{"formula": "RhAg6F8", "sg": "R-3m, No. 166", "xc": "r2SCAN meta-GGA", "E_f [eV/atom]": -1.23}
{"formula": "PtRh2Sb", "sg": "P4/mmm, No. 123", "xc": "r2SCAN meta-GGA", "E_f [eV/atom]": -0.28}
{"formula": "Mg2RhAu", "sg": "P4/mmm", "xc": "r2SCAN meta-GGA", "E_f [eV/atom]": -0.59}
{"formula": "ZrSr3Si2O9", "sg": "P21/c, No. 14", "xc": "r2SCAN meta-GGA", "E_f [eV/atom]": -3.38}
{"formula": "SnInZn2Rh4", "sg": "P4/mmm, No. 123", "xc": "r2SCAN meta-GGA", "E_f [eV/atom]": -0.54}
{"formula": "Nb5Ba6S17", "sg": "P1, No. 1", "xc": "r2SCAN+rVV10", "E_f [eV/atom]": -1.75}
{"formula": "PuAc6O12", "sg": "R-3, No. 148", "xc": "r2SCAN+U", "E_f [eV/atom]": -3.57}
{"formula": "Ti4ZrSe8", "sg": "R-3m, No. 166", "xc": "r2SCAN meta-GGA", "E_f [eV/atom]": -1.38}
{"formula": "Y6Ir2O", "sg": "P21/c", "xc": "r2SCAN meta-GGA", "E_f [eV/atom]": -1.22}
{"formula": "PuCdRbBr6", "sg": "P-31c, No. 163", "xc": "r2SCAN+rVV10", "E_f [eV/atom]": -1.63}
{"formula": "FrFe2Te3", "sg": "Cmcm", "xc": "r2SCAN+rVV10", "E_f [eV/atom]": -0.50}
{"formula": "MgY4S5", "sg": "I4/m, No. 87", "xc": "r2SCAN meta-GGA", "E_f [eV/atom]": -2.10}
{"formula": "C19H18O3", "sg": "P-1, No. 2", "xc": "r2SCAN+rVV10", "E_f [eV/atom]": -0.11}
{"formula": "W2TeSeS2", "sg": "P3m1", "xc": "r2SCAN+rVV10", "E_f [eV/atom]": -0.57}
{"formula": "CuMnHf4P2", "sg": "Pm, No. 6", "xc": "r2SCAN meta-GGA", "E_f [eV/atom]": -0.80}
{"formula": "IrTlRb2Cl6", "sg": "Pmmn, No. 59", "xc": "r2SCAN+rVV10", "E_f [eV/atom]": -1.47}
{"formula": "PtPd6V2", "sg": "C2/m, No. 12", "xc": "r2SCAN meta-GGA", "E_f [eV/atom]": -0.29}
{"formula": "Al9Pd2Sr", "sg": "P6/mmm, No. 191", "xc": "r2SCAN meta-GGA", "E_f [eV/atom]": -0.38}
{"formula": "GaLiSi2O6", "sg": "P21/c, No. 14", "xc": "r2SCAN meta-GGA", "E_f [eV/atom]": -2.71}
{"formula": "La6Sb2PSe3", "sg": "C2/m, No. 12", "xc": "r2SCAN+rVV10", "E_f [eV/atom]": -1.96}
{"formula": "TaTi2S6", "sg": "C2/m, No. 12", "xc": "r2SCAN+rVV10", "E_f [eV/atom]": -1.41}
{"formula": "YRhGe3", "sg": "P2/m", "xc": "r2SCAN meta-GGA", "E_f [eV/atom]": -0.66}
{"formula": "MgCuF6", "sg": "P312, No. 149", "xc": "r2SCAN meta-GGA", "E_f [eV/atom]": -2.17}
{"formula": "Au2Ag5Cu", "sg": "Pbam, No. 55", "xc": "r2SCAN meta-GGA", "E_f [eV/atom]": -0.02}
{"formula": "Np2OCl8", "sg": "Immm, No. 71", "xc": "r2SCAN+rVV10", "E_f [eV/atom]": -1.99}
{"formula": "HfPu3K4Te8", "sg": "R-3m, No. 166", "xc": "r2SCAN+rVV10", "E_f [eV/atom]": -1.36}
{"formula": "Zn3Cu2Rh", "sg": "Cmmm, No. 65", "xc": "r2SCAN meta-GGA", "E_f [eV/atom]": -0.23}
{"formula": "C14H14IN3", "sg": "P-1, No. 2", "xc": "r2SCAN+rVV10", "E_f [eV/atom]": -0.05}
{"formula": "Ag4ZnF6", "sg": "P4/mnc", "xc": "r2SCAN meta-GGA", "E_f [eV/atom]": -1.50}
{"formula": "K2TlI3", "sg": "Immm", "xc": "r2SCAN+rVV10", "E_f [eV/atom]": -1.36}
{"formula": "NpNa3Ge2Te6", "sg": "C2/m, No. 12", "xc": "r2SCAN+rVV10", "E_f [eV/atom]": -0.70}
{"formula": "CuLaCl4", "sg": "I41/amd, No. 141", "xc": "r2SCAN+rVV10", "E_f [eV/atom]": -2.04}